Calculations on the (110) face of Al₁₆Pd₇Zr₆ in Fm-3m (Zr₂Pd₃Al₈-terminated, with 2 Al beneath) with r2SCAN meta-GGA yield a work function of 4.30 eV.
Calculations on the (001) face of triclinic Chevrel phase Mo₆EuS₈ (terminated by a half-occupied layer of Eu, with S beneath) with r2SCAN meta-GGA yield a work function of 4.56 eV.
With r2SCAN meta-GGA, we obtain for the (001) face of Zr₉S₂ in I4₁/amd (terminated by 2 Zr, with 2 Zr and Zr beneath) a work function of 3.64 eV.
Calculations on the (001) face of Pd₄TiZr₂As₄ in Pm (terminated by a half-occupied layer of As, with Zr beneath) with r2SCAN meta-GGA yield a work function of 4.83 eV.
Calculations on the (311) face of Ag₈Ca₁₉N₇ in Fm-3m (terminated by 2 Ca (out of Ca₇Ag), with Ag, N, N, Ca₅Ag (out of Ca₇Ag) and 2 N beneath) with r2SCAN meta-GGA yield a work function of 3.00 eV.
Calculations on the (100) face of α-Pt₃Nb (Pt3Nb-terminated, with Pt3Nb beneath) with r2SCAN meta-GGA yield a work function of 5.05 eV.
Calculations on the (001) surface of VGa in P4/mmm (ending in V over Ga) with r2SCAN meta-GGA yield a work function of 4.80 eV.
Calculations on the (131) face of PtY₆S₅ in C2/m (PtY6S5-terminated, with PtY6S5 beneath) with r2SCAN meta-GGA yield a work function of 2.73 eV.
With r2SCAN meta-GGA, we obtain for the (101) surface of Ti4VRh3 in I4/mmm (ending in half a plane of V over Ti) a work function of 3.64 eV.
With r2SCAN meta-GGA, we obtain for the (001) surface of Zr2Cu2Si2AsP in P4mm (ending in As over Zr) a work function of 5.23 eV.
With r2SCAN meta-GGA, we obtain for the (0001) surface of YbRu3B2 in P6/mmm (ending in 3 Ru over YbB2) a work function of 4.33 eV.
Calculations on the (0001) face of Ag₄Mg₂ScY in R-3m (terminated by a half-occupied layer of Ag, with Mg beneath) with r2SCAN meta-GGA yield a work function of 3.61 eV.
With r2SCAN meta-GGA, we obtain for the (110) face of InAu₂Y₂ in P4/mbm (Au-terminated, with Y₂Au₂ beneath) a work function of 4.36 eV.
With r2SCAN meta-GGA, we obtain for the (100) surface of CeIr2 in Fd-3m (ending in half a plane of Ce over 2 Ir) a work function of 3.50 eV.
With r2SCAN+rVV10, we obtain for the (101) surface of Ge5AsTe4 in I4/mmm (ending in Te over Ge, Te, Ge, Te, Ge and Te) a work function of 4.70 eV.
Calculations on the (010) face of Al₂₂Mo₅ in Fdd2 (Al-terminated, with Al and Al beneath) with r2SCAN meta-GGA yield a work function of 4.16 eV.
With r2SCAN meta-GGA, we obtain for the (001) face of Ga₄CoSr in Pmma (Sr-terminated, with 2 Ga beneath) a work function of 2.68 eV.
Calculations on the (120) face of Bi₆In₂Sr₅ in Pbam (Sr-terminated, with SrBi beneath) with r2SCAN+rVV10 yield a work function of 3.29 eV.
Calculations on the (10-10) surface of Ba3CrS5 in P63/mcm (ending in Ba over S) with r2SCAN meta-GGA yield a work function of 1.93 eV.
Calculations on the (010) face of AlPdPt₂ in Fmmm (terminated by a half-occupied layer of Pt, with Pt beneath) with r2SCAN meta-GGA yield a work function of 5.03 eV.
With r2SCAN meta-GGA, we obtain for the (02-21) face of SnIn₄MnS₈ in R3m (terminated by Sn (out of In₂Sn), with In, 2 S (out of 3 S) and Mn beneath) a work function of 4.85 eV.
With r2SCAN meta-GGA, we obtain for the (0001) surface of CaAuSb in P63mc (ending in Ca over Sb) a work function of 3.11 eV.
Calculations on the (211) face of RhMnNb₆ in Pm-3 (terminated by 2 Nb, with Nb₂MnRh beneath) with r2SCAN meta-GGA yield a work function of 3.93 eV.
With r2SCAN meta-GGA, we obtain for the (100) face of B2 MgY in Pm-3m (Y-terminated, with Mg beneath) a work function of 2.94 eV.
With r2SCAN meta-GGA, we obtain for the (0001) face of Al₂Fe₆B in P-62m (Fe₃B-terminated, with Fe₃Al₂ beneath) a work function of 3.78 eV.
Calculations on the (10-1) face of beta-tungsten oxide (W₁₀O₂₉) (O-terminated, with O, O, O, WO, O, O, WO, O, W, O, WO, WO and O beneath) with r2SCAN meta-GGA yield a work function of 5.71 eV.
Calculations on the (201) face of AuIr₂Mg₈ in C2/m (Mg-terminated, with Mg and Mg beneath) with r2SCAN meta-GGA yield a work function of 3.40 eV.
As measured, the (100) surface of Au (Fm-3m) has a work function of 5.22 eV (fcc, single crystal, (100) face). With r2SCAN meta-GGA, we obtain for the (100) face of Au in Fm-3m (Au-terminated, with Au beneath) a work function of 5.11 eV.
Calculations on the (001) face of AlCr₂VB₄ in Pmmm (Cr-terminated, with B beneath) with r2SCAN meta-GGA yield a work function of 4.08 eV.
Calculations on the (001) face of Al₅PtIr₄ in P4/mmm (terminated by a half-occupied layer of Pt, with Al beneath) with r2SCAN meta-GGA yield a work function of 5.16 eV.
With r2SCAN meta-GGA, we obtain for the (100) face of Al₃NiY in Pnma (Y-terminated, with Al beneath) a work function of 3.82 eV.
With r2SCAN meta-GGA, we obtain for the (100) face of ScB₂C₂ in Pbam (C-terminated, with C, ScB and B beneath) a work function of 4.51 eV.